DFT results

ZnTe in P63mc | PBE+D3(BJ) | theoretical band gap: 1.09 eV; vs observed: ZnTe (phase not stated): band gap = 2.26 eV (300 K, direct; zincblende and wurtzite not distinguished)
HfTi3Se8 in P-4m2, at 1 GPa | r2SCAN (remark: doubtful: the gap is so narrow that the bands may be crossed or inverted) | theoretical minimum direct band gap: 0.115 eV